DFT results

At the r2SCAN+rVV10 level, orthorhombic TaOBr₂ (space group Pmmn) shows a density of 6.55 g/cm³, an energy above competing phases of -15 meV/atom and a cohesive energy of 5.34 eV/atom.
At the r2SCAN+D3 level, Rb2SrCl4 (space group I4/mmm) shows a density of 2.59 g/cm³ and an energy above competing phases of 78 meV/atom.
According to r2SCAN+rVV10, Li3Pt2Bi2 (space group Pmn21) has a density of 10.65 g/cm³, an energy above competing phases of 14 meV/atom, a cohesive energy of 3.69 eV/atom and a states at Fermi level of 0.34 per eV per atom.
According to r2SCAN+rVV10, Rb2KNaO2 (space group Ibam) has a density of 3.72 g/cm³, an energy above competing phases of 18 meV/atom and a cohesive energy of 2.77 eV/atom.
Experimentally, BiSCl (Pnma) has a density of 6.04 g/cm³ (298 K, X-ray). According to r2SCAN+rVV10, orthorhombic BiSCl (space group Pnma) has a density of 5.71 g/cm³, an energy above competing phases of 8 meV/atom and a cohesive energy of 3.13 eV/atom.
At the r²SCAN level, tetragonal PdCu₂Cd (space group P4/mmm) shows a density of 10.05 g/cm³, a cohesive energy of 3.39 eV/atom and a states at Fermi level of 0.228 per eV per atom.
According to r²SCAN, rhombohedral AlTi₄N₅ (space group R3m) has a density of 4.95 g/cm³, an energy above competing phases of 45 meV/atom, a cohesive energy of 6.46 eV/atom and a states at Fermi level of 0.34 per eV per atom.
At the r²SCAN level, monoclinic CsLuF₄ (space group P2₁/c) shows a density of 5.42 g/cm³, an energy above competing phases of 46 meV/atom and a cohesive energy of 5.32 eV/atom.
In experiments on CsCdBr3 (hexagonal, P63/mmc), the density is 4.77 g/cm³. According to r²SCAN, cubic CsCdBr₃ has a density of 4.73 g/cm³, an energy above competing phases of 21 meV/atom and a cohesive energy of 2.63 eV/atom.
At the r²SCAN level, cubic PdAg₃ (space group Pm-3m) shows a density of 10.76 g/cm³, an energy above competing phases of -1 meV/atom, a cohesive energy of 3.25 eV/atom and a states at Fermi level of 0.29 per eV per atom.
At the r²SCAN level, tetragonal Rb₂Mg₂HF₅ (space group P4/mmm) shows a density of 3.90 g/cm³, an energy above competing phases of 10 meV/atom and a cohesive energy of 4.16 eV/atom.
According to r2SCAN+rVV10, tetragonal CsGaTe₂ (space group I-4m2) has a density of 5.29 g/cm³ and a cohesive energy of 3.02 eV/atom.
At the r2SCAN+rVV10 level, K4Hg3Sn3F18 (space group P-3) shows a density of 5.19 g/cm³ and a cohesive energy of 3.75 eV/atom.
At the vdW-DF-cx level, rhombohedral Zr₂AsTe₂ (space group R-3m) shows a density of 6.78 g/cm³, an energy above competing phases of -26 meV/atom and a states at Fermi level of 0.40 per eV per atom.
According to r²SCAN, TiVRu2 (space group Fm-3m) has a density of 9.00 g/cm³, an energy above competing phases of 38 meV/atom, a cohesive energy of 6.03 eV/atom and a states at Fermi level of 0.72 per eV per atom.
At the r²SCAN level, half-Heusler TaFeSb (space group F-43m) shows a density of 11.52 g/cm³, an energy above competing phases of -55 meV/atom and a cohesive energy of 5.24 eV/atom.
At the r²SCAN level, orthorhombic LiTh₂AlSi₂ (space group Imm2) shows a density of 7.12 g/cm³, an energy above competing phases of -20 meV/atom, a cohesive energy of 5.01 eV/atom and a states at Fermi level of 0.13 per eV per atom.
At the r2SCAN+rVV10 level, In5Sn3Ta4S8 (space group P3m1) shows a density of 7.31 g/cm³, an energy above competing phases of 43 meV/atom, a cohesive energy of 4.86 eV/atom and a states at Fermi level of 0.27 per eV per atom.
At the r2SCAN+rVV10 level, trigonal Bi₂MgI₂ (space group P-3m1) shows a density of 6.26 g/cm³, an energy above competing phases of 50 meV/atom and a cohesive energy of 2.65 eV/atom.
At the r²SCAN level, chalcopyrite-type LiPN₂ shows a density of 2.95 g/cm³, an energy above competing phases of -212 meV/atom and a cohesive energy of 4.60 eV/atom.
According to r2SCAN+rVV10, KBr2Cl (space group C2/m) has a density of 2.87 g/cm³ and a cohesive energy of 2.42 eV/atom.
At the r²SCAN level, orthorhombic BaIn₂Te₄ (space group Cccm) shows a density of 5.33 g/cm³, an energy above competing phases of -56 meV/atom and a cohesive energy of 3.26 eV/atom.
When Cs4Sn2Te7 (monoclinic) is measured, the density is 4.62 g/cm³ (directly measured). According to r2SCAN+rVV10, monoclinic Cs₄Sn₂Te₇ (space group C2/c) has a density of 4.66 g/cm³, an energy above competing phases of 6 meV/atom and a cohesive energy of 2.94 eV/atom.
According to r²SCAN, hexagonal NaBaAu₄ (space group P6/mmm) has a density of 10.72 g/cm³, an energy above competing phases of 51 meV/atom, a cohesive energy of 3.35 eV/atom and a states at Fermi level of 0.24 per eV per atom.
According to r²SCAN, tetragonal BaAc₃ (space group I4/mmm) has a density of 7.01 g/cm³, a cohesive energy of 3.07 eV/atom and a states at Fermi level of 2.089 per eV per atom.
According to r²SCAN, monoclinic CsCo₂NbSe₆ (space group C2) has a density of 4.91 g/cm³ and a cohesive energy of 3.91 eV/atom.
Experimentally, CuHgSI (orthorhombic, low-temperature) has a density of 6.71 g/cm³. At the r²SCAN level, orthorhombic CuHgSI (space group Pna2₁) shows a density of 6.62 g/cm³, an energy above competing phases of 14 meV/atom and a cohesive energy of 2.43 eV/atom.
Experiment gives CsIO3 (cubic, Pm-3m) a density of 4.85 g/cm³. According to r2SCAN+rVV10, CsIO3 (space group I-43m) has a density of 5.18 g/cm³, an energy above competing phases of -85 meV/atom and a cohesive energy of 3.24 eV/atom.
At the r²SCAN level, monoclinic Li₃SiB₃O₈ (space group P2) shows a density of 2.83 g/cm³, an energy above competing phases of 32 meV/atom and a cohesive energy of 6.01 eV/atom.
At the r²SCAN level, orthorhombic Al(CN₂)F (space group Pmmm) shows a density of 2.59 g/cm³ and a cohesive energy of 5.73 eV/atom.
According to r2SCAN+rVV10, tetragonal Ca₄P₂O (space group I4/mmm) has a density of 2.64 g/cm³, an energy above competing phases of -42 meV/atom and a cohesive energy of 4.62 eV/atom.
At the r2SCAN+rVV10 level, orthorhombic Na₅SnSb₄ (space group Cmmm) shows a density of 4.73 g/cm³, a cohesive energy of 2.40 eV/atom and a states at Fermi level of 0.328 per eV per atom.